With DFT-PBEsol, we obtain for AlBNP in P3m1 (-3% biaxial strain in the (0001) plane) a volume of 10.9 Å³/atom.
With WC, we obtain for Cu₃NiAs₂ in P-4m2 a volume of 13.6 Å³/atom.